Relaxed structures from a DFT study of the etch step (*Ge)3GeF + H2O(g) → (*Ge)3Ge(OH) + HF(g) (H2O replacing F) on Ge(111), with one F on each top Ge atom

They can include metastable forms and reference structures, such as a clean host or a free molecule. Learned potentials proposed many of the starting structures, and made any amorphous part.

A slab (F9Ge54H11O), relaxed in r2SCAN+rVV10 with the first 27 atoms held:
75
Lattice="11.9997 0 0 -5.9999 10.3921 0 0 0 25" pbc="T T F"
H 0 0 6
H 4 0 6
H 8 0 6
H -2 3.464 6
H 2 3.464 6
H 6 3.464 6
H -4 6.928 6
H 0 6.928 6
H 4 6.928 6
Ge 0 0 7.541
Ge 4 0 7.541
Ge 8 0 7.541
Ge -2 3.464 7.541
Ge 2 3.464 7.541
Ge 6 3.464 7.541
Ge -4 6.928 7.541
Ge 0 6.928 7.541
Ge 4 6.928 7.541
Ge 0 2.309 8.358
Ge 4 2.309 8.358
Ge 8 2.309 8.358
Ge -2 5.773 8.358
Ge 2 5.773 8.358
Ge 6 5.773 8.358
Ge -4 9.237 8.358
Ge 0 9.237 8.358
Ge 4 9.237 8.358
Ge -0.001 2.317 10.797
Ge 4.006 2.315 10.796
Ge 8.003 2.307 10.794
Ge -1.995 5.769 10.794
Ge 2.005 5.77 10.805
Ge 5.997 5.764 10.797
Ge -3.997 9.235 10.773
Ge 0.005 9.235 10.794
Ge 3.992 9.233 10.797
Ge 2.004 1.147 11.579
Ge 6.005 1.152 11.616
Ge 10.005 1.152 11.615
Ge 0.005 4.625 11.644
Ge 8.004 4.615 11.616
Ge -2.001 8.083 11.588
Ge 1.996 8.074 11.644
Ge 6.008 8.082 11.579
Ge 4.002 4.616 11.657
Ge 2.013 1.134 14.01
Ge -1.977 8.07 14.021
Ge 6.026 8.083 14.01
Ge 6.006 1.146 14.066
Ge 10.013 1.147 14.064
Ge 0.011 4.624 14.109
Ge 4.003 4.616 14.131
Ge 8.01 4.618 14.066
Ge 2.001 8.07 14.109
Ge 2 3.414 14.806
Ge -1.992 3.454 14.813
Ge 6.019 3.453 14.818
Ge -3.98 6.936 14.781
Ge 4.045 6.953 14.802
Ge -5.978 10.38 14.782
Ge -1.997 10.372 14.781
Ge 2.012 10.39 14.812
Ge -0.01 6.933 14.876
F 1.9 3.115 16.534
F -4.002 6.952 16.517
F 4.243 7.179 16.533
F -5.959 10.367 16.518
F -2.021 10.384 16.517
F 8.018 0.003 16.551
F 6.032 3.445 16.557
F 10.007 3.448 16.552
O 2.031 5.747 16.63
F -0.358 7.133 16.565
H 1.785 5.003 17.193
H 2.579 6.325 17.176

A slab (F9Ge54H11O), relaxed in r2SCAN+rVV10 with the first 27 atoms held:
75
Lattice="11.9997 0 0 -5.9999 10.3921 0 0 0 25" pbc="T T F"
H 0 0 6
H 4 0 6
H 8 0 6
H -2 3.464 6
H 2 3.464 6
H 6 3.464 6
H -4 6.928 6
H 0 6.928 6
H 4 6.928 6
Ge 0 0 7.541
Ge 4 0 7.541
Ge 8 0 7.541
Ge -2 3.464 7.541
Ge 2 3.464 7.541
Ge 6 3.464 7.541
Ge -4 6.928 7.541
Ge 0 6.928 7.541
Ge 4 6.928 7.541
Ge 0 2.309 8.358
Ge 4 2.309 8.358
Ge 8 2.309 8.358
Ge -2 5.773 8.358
Ge 2 5.773 8.358
Ge 6 5.773 8.358
Ge -4 9.237 8.358
Ge 0 9.237 8.358
Ge 4 9.237 8.358
Ge 0.003 2.307 10.793
Ge 3.998 2.317 10.795
Ge 8.006 2.318 10.796
Ge -2.001 5.768 10.794
Ge 2.007 5.765 10.795
Ge 6 5.768 10.805
Ge -4 9.234 10.793
Ge 0.002 9.233 10.772
Ge 4.012 9.233 10.795
Ge 6.004 1.146 11.571
Ge 2.004 1.151 11.613
Ge 10.004 1.151 11.612
Ge 0.004 4.616 11.613
Ge 8.002 4.624 11.649
Ge -1.991 8.082 11.589
Ge 2 8.082 11.579
Ge 6.011 8.073 11.64
Ge 4.005 4.618 11.659
Ge 6.001 1.132 13.998
Ge -2.006 8.069 14.022
Ge 1.991 8.082 14.009
Ge 2.009 1.146 14.062
Ge 10.003 1.145 14.06
Ge 0.005 4.617 14.061
Ge 4.01 4.619 14.134
Ge 8.004 4.621 14.117
Ge 6.012 8.07 14.103
Ge 6.014 3.408 14.801
Ge -1.986 3.451 14.81
Ge 1.997 3.452 14.814
Ge 0.001 6.934 14.779
Ge 3.974 6.956 14.812
Ge -5.993 10.389 14.807
Ge -1.984 10.373 14.777
Ge 1.995 10.381 14.776
Ge -3.974 6.936 14.871
F 0.007 0.004 16.546
F 4.051 0 16.513
F 6.104 3.103 16.529
F -1.971 3.442 16.549
F 0.028 6.944 16.515
F 3.774 7.225 16.534
F 1.969 10.382 16.511
F 1.983 3.441 16.553
F -3.666 7.145 16.567
O 5.943 5.718 16.652
H 6.146 4.954 17.207
H 5.495 6.353 17.224

A slab (F8Ge54H10O), relaxed in r2SCAN+rVV10 with the first 27 atoms held:
73
Lattice="11.9997 0 0 -5.9999 10.3921 0 0 0 25" pbc="T T F"
H 0 0 6
H 4 0 6
H 8 0 6
H -2 3.464 6
H 2 3.464 6
H 6 3.464 6
H -4 6.928 6
H 0 6.928 6
H 4 6.928 6
Ge 0 0 7.541
Ge 4 0 7.541
Ge 8 0 7.541
Ge -2 3.464 7.541
Ge 2 3.464 7.541
Ge 6 3.464 7.541
Ge -4 6.928 7.541
Ge 0 6.928 7.541
Ge 4 6.928 7.541
Ge 0 2.309 8.358
Ge 4 2.309 8.358
Ge 8 2.309 8.358
Ge -2 5.773 8.358
Ge 2 5.773 8.358
Ge 6 5.773 8.358
Ge -4 9.237 8.358
Ge 0 9.237 8.358
Ge 4 9.237 8.358
Ge 0.003 2.308 10.794
Ge 4.003 2.307 10.793
Ge 8.003 2.305 10.793
Ge -1.995 5.773 10.793
Ge 2 5.776 10.791
Ge 6.004 5.773 10.788
Ge -3.997 9.235 10.794
Ge 0.004 9.236 10.8
Ge 4 9.235 10.793
Ge 2.005 1.152 11.614
Ge 6.004 1.155 11.623
Ge 10.005 1.151 11.616
Ge 0.005 4.616 11.617
Ge 4.003 4.62 11.597
Ge 8.006 4.615 11.605
Ge -1.997 8.08 11.621
Ge 2.006 8.08 11.627
Ge 6.001 8.08 11.608
Ge 4.002 4.631 14.036
Ge 8.008 4.614 14.049
Ge 2.004 1.148 14.063
Ge 10.009 1.147 14.065
Ge 6.01 1.15 14.077
Ge 0.009 4.614 14.067
Ge -1.991 8.075 14.073
Ge 2.024 8.069 14.078
Ge 5.985 8.066 14.052
Ge -1.993 3.458 14.802
Ge 2.019 3.461 14.796
Ge 5.997 3.474 14.783
Ge 0.014 6.923 14.814
Ge 7.994 6.924 14.789
Ge -1.994 10.387 14.809
Ge 2.012 10.382 14.814
Ge 6.009 10.374 14.801
Ge 4.004 6.914 14.876
F 8.011 0.012 16.55
F 2.051 3.474 16.534
F 9.996 3.463 16.539
F 5.963 3.575 16.524
F -0.006 6.913 16.55
F 7.924 6.898 16.529
F -5.982 10.364 16.538
F -1.997 10.388 16.546
O 3.861 6.99 16.636
H 4.524 6.481 17.12

A slab (F8Ge54H10O), relaxed in r2SCAN+rVV10 with the first 27 atoms held:
73
Lattice="11.9997 0 0 -5.9999 10.3921 0 0 0 25" pbc="T T F"
H 0 0 6
H 4 0 6
H 8 0 6
H -2 3.464 6
H 2 3.464 6
H 6 3.464 6
H -4 6.928 6
H 0 6.928 6
H 4 6.928 6
Ge 0 0 7.541
Ge 4 0 7.541
Ge 8 0 7.541
Ge -2 3.464 7.541
Ge 2 3.464 7.541
Ge 6 3.464 7.541
Ge -4 6.928 7.541
Ge 0 6.928 7.541
Ge 4 6.928 7.541
Ge 0 2.309 8.358
Ge 4 2.309 8.358
Ge 8 2.309 8.358
Ge -2 5.773 8.358
Ge 2 5.773 8.358
Ge 6 5.773 8.358
Ge -4 9.237 8.358
Ge 0 9.237 8.358
Ge 4 9.237 8.358
Ge 0.003 2.308 10.794
Ge 4.003 2.31 10.797
Ge 8.002 2.309 10.794
Ge -1.998 5.772 10.794
Ge 2.005 5.764 10.789
Ge 6.001 5.773 10.794
Ge -3.998 9.234 10.797
Ge 0.001 9.237 10.792
Ge 4.011 9.238 10.789
Ge 2.005 1.152 11.618
Ge 6.005 1.152 11.62
Ge 10.003 1.153 11.613
Ge 0.003 4.617 11.614
Ge 4.006 4.618 11.624
Ge 8.002 4.618 11.614
Ge -1.995 8.08 11.618
Ge 2.01 8.077 11.581
Ge 6.004 8.078 11.624
Ge 2.006 8.078 14.013
Ge 2.001 1.154 14.069
Ge 6.002 1.159 14.072
Ge 10.005 1.153 14.062
Ge 0.004 4.615 14.063
Ge 4 4.647 14.075
Ge 7.999 4.619 14.063
Ge -2.003 8.079 14.07
Ge 5.974 8.068 14.075
Ge -1.999 3.463 14.803
Ge 2.011 3.466 14.807
Ge 5.996 3.471 14.809
Ge 0.016 6.933 14.784
Ge 7.991 6.928 14.808
Ge -1.996 10.389 14.808
Ge 2.005 10.375 14.783
Ge 6.003 10.381 14.806
Ge 3.972 6.943 14.881
F -1.993 3.458 16.54
F 1.998 3.471 16.544
F 6.017 3.456 16.545
F -3.983 6.92 16.544
F 0.126 6.954 16.523
F 2.047 10.264 16.522
F -1.988 10.383 16.545
F 5.989 10.387 16.543
O 4.035 6.892 16.647
H 3.318 7.36 17.092

A slab (F8Ge54H10O), relaxed in r2SCAN+rVV10 with the first 27 atoms held:
73
Lattice="11.9997 0 0 -5.9999 10.3921 0 0 0 25" pbc="T T F"
H 0 0 6
H 4 0 6
H 8 0 6
H -2 3.464 6
H 2 3.464 6
H 6 3.464 6
H -4 6.928 6
H 0 6.928 6
H 4 6.928 6
Ge 0 0 7.541
Ge 4 0 7.541
Ge 8 0 7.541
Ge -2 3.464 7.541
Ge 2 3.464 7.541
Ge 6 3.464 7.541
Ge -4 6.928 7.541
Ge 0 6.928 7.541
Ge 4 6.928 7.541
Ge 0 2.309 8.358
Ge 4 2.309 8.358
Ge 8 2.309 8.358
Ge -2 5.773 8.358
Ge 2 5.773 8.358
Ge 6 5.773 8.358
Ge -4 9.237 8.358
Ge 0 9.237 8.358
Ge 4 9.237 8.358
Ge 0.003 2.307 10.794
Ge 4.003 2.308 10.794
Ge 8.003 2.305 10.794
Ge -1.995 5.772 10.793
Ge 2.001 5.774 10.792
Ge 6.004 5.771 10.789
Ge -3.997 9.235 10.794
Ge 0.004 9.235 10.8
Ge 3.999 9.235 10.792
Ge 2.005 1.152 11.614
Ge 6.004 1.154 11.621
Ge 10.005 1.15 11.616
Ge 0.006 4.615 11.616
Ge 4.003 4.62 11.603
Ge 8.006 4.615 11.604
Ge -1.997 8.079 11.62
Ge 2.006 8.079 11.625
Ge 6.001 8.079 11.604
Ge 4.004 4.636 14.044
Ge 8.008 4.613 14.049
Ge 5.988 8.07 14.046
Ge 10.009 1.148 14.065
Ge 2.005 1.151 14.062
Ge 6.01 1.15 14.075
Ge 0.01 4.615 14.066
Ge -1.991 8.075 14.073
Ge 2.023 8.07 14.075
Ge -1.992 3.459 14.8
Ge 2.019 3.463 14.797
Ge 5.999 3.472 14.785
Ge 0.016 6.923 14.812
Ge 7.993 6.924 14.785
Ge -5.989 10.375 14.798
Ge -1.994 10.387 14.807
Ge 2.011 10.382 14.812
Ge 4.007 6.924 14.875
F 8.009 0.008 16.548
F 2.042 3.468 16.535
F 9.997 3.463 16.537
F 5.976 3.561 16.525
F -0.002 6.914 16.548
F 7.91 6.9 16.525
F -1.998 10.388 16.544
F 6.018 10.356 16.536
O 3.857 7.01 16.635
H 4.575 6.59 17.125

A slab (F8Ge54H10O), relaxed in r2SCAN+rVV10 with the first 27 atoms held:
73
Lattice="11.9997 0 0 -5.9999 10.3921 0 0 0 25" pbc="T T F"
H 0 0 6
H 4 0 6
H 8 0 6
H -2 3.464 6
H 2 3.464 6
H 6 3.464 6
H -4 6.928 6
H 0 6.928 6
H 4 6.928 6
Ge 0 0 7.541
Ge 4 0 7.541
Ge 8 0 7.541
Ge -2 3.464 7.541
Ge 2 3.464 7.541
Ge 6 3.464 7.541
Ge -4 6.928 7.541
Ge 0 6.928 7.541
Ge 4 6.928 7.541
Ge 0 2.309 8.358
Ge 4 2.309 8.358
Ge 8 2.309 8.358
Ge -2 5.773 8.358
Ge 2 5.773 8.358
Ge 6 5.773 8.358
Ge -4 9.237 8.358
Ge 0 9.237 8.358
Ge 4 9.237 8.358
Ge 0.005 2.311 10.794
Ge 4.003 2.307 10.799
Ge 8 2.309 10.794
Ge -1.996 5.77 10.794
Ge 2.004 5.769 10.794
Ge 6 5.767 10.791
Ge -3.997 9.235 10.792
Ge 0.005 9.235 10.794
Ge 4.001 9.237 10.788
Ge 2.003 1.149 11.618
Ge 6.005 1.15 11.621
Ge 10.004 1.154 11.603
Ge 0.004 4.617 11.621
Ge 4.003 4.616 11.625
Ge 8.004 4.618 11.616
Ge -1.995 8.08 11.611
Ge 2.008 8.077 11.609
Ge 6.001 8.077 11.597
Ge 10.007 1.158 14.048
Ge 5.992 8.073 14.035
Ge 2.008 1.154 14.069
Ge 6.009 1.153 14.075
Ge 0.009 4.621 14.074
Ge 4.006 4.633 14.075
Ge 8.002 4.622 14.066
Ge -1.992 8.077 14.057
Ge 2.03 8.068 14.053
Ge -1.995 3.463 14.802
Ge 2.013 3.462 14.811
Ge 6.005 3.464 14.811
Ge -4.003 6.938 14.796
Ge 0.018 6.938 14.8
Ge -1.992 10.383 14.807
Ge 2.017 10.378 14.788
Ge 6.002 10.377 14.782
Ge 4.02 6.921 14.874
F 2.004 3.421 16.546
F 6.028 3.449 16.547
F 9.998 3.436 16.539
F 0.019 6.963 16.537
F 7.975 6.96 16.533
F 2.077 10.327 16.528
F 5.938 10.294 16.521
F -1.996 10.367 16.544
O 4.024 6.743 16.633
H 4.125 7.567 17.125
